First-principles data

PET-OMat-S (machine-learned potential) gives orthorhombic Ba$_3$O$_9$Ti$_2$Zr (Pmm2, #25) (uniaxial [010] strain of -0.8%) an elastic strain energy of 0.633 meV per atom and a uniaxial tensile stress (negative in compression) of -1.729 GPa.
PBE gives orthorhombic GaInPSb (Pmm2, #25) an E$_{form}$ of -0.2 eV atom⁻¹.
optB88-vdW predicts that rock-salt NTi (remark: without LO-TO splitting) has a highest optical phonon frequency at Γ of 505 cm⁻¹.
PBEsol gives hexagonal C$_3$GeSi$_2$ (P6$_3$mc, #186) a wavenumber of the lowest-lying optical phonon at the Brillouin zone centre (negative if imaginary) of 102.2 cm⁻¹, a mean high-frequency relative permittivity of 7.451, a n$_∞$ (orientational average) of 2.730 and a Δn (n$_e$ − n$_o$) of 0.053.
PBE+SOC predicts that cubic Al$_3$Fe (Pm$\bar{3}$m, #221) (remark: doubtful) has a bulk modulus K of 129 GPa.
LDA gives orthorhombic Ge$_2$NbSi$_2$Ti$_3$ (Pmmm, #47) (at a pressure of 7.5 GPa) a density of states within about 0.2 eV of the Fermi energy of 0.590 states/eV per atom.
r2SCAN gives monoclinic O$_4$SiSn (P2$_1$, #4) a m$_e$* of 0.60 mₑ.
PET-OMat-S (machine-learned potential) gives cubic AlHfPd (F$\bar{4}$3m, #216) a wavenumber of the lowest-lying optical phonon at the Brillouin zone centre (negative if imaginary) of 154.2 cm⁻¹.